O vacancy with added H and OH near the interface of SiO2 on Si0.5Ge0.5(001) strained to Si, 0.3 Å into the Si0.5Ge0.5 from interface 1 by r2SCAN (remark: one site in one model; this method missed its lab check) => relaxed Si-H bond length, charge 0 1.510 Å, harmonic wavenumber of the Si-H stretching vibration for charge state 0 2017 cm-1, Si-H stretching-mode wavenumber including anharmonicity, charge state 0 1934 cm-1, harmonic ν̃(Si–D) for defect charge 0 1451 cm-1, ν_anh(Si-D), charge 0 1408 cm-1
Si vacancy with added 4 H near the interface of pseudomorphic Si0.75Ge0.25 on Si(001), 3.4 Å into the Si from interface 1 by r2SCAN (remark: one site in one model; this method missed its lab check) => relaxed Si-H bond length, charge 0 1.468 Å, harmonic wavenumber of the Si-H stretching vibration for charge state 0 2303 cm-1, Si-H stretching-mode wavenumber including anharmonicity, charge state 0 2231 cm-1, harmonic ν̃(Si–D) for defect charge 0 1657 cm-1, ν_anh(Si-D), charge 0 1620 cm-1
Si dangling bond (backed by two C and one O) with added H near the interface of SiO2 on 3C-SiC(001), 0.7 Å into the 3C-SiC from interface 1 by r2SCAN (remark: one site in one model; this method missed its lab check) => relaxed Si-H bond length, charge 0 1.452 Å, harmonic wavenumber of the Si-H stretching vibration for charge state 0 2418 cm-1, Si-H stretching-mode wavenumber including anharmonicity, charge state 0 2361 cm-1, harmonic ν̃(Si–D) for defect charge 0 1740 cm-1, ν_anh(Si-D), charge 0 1710 cm-1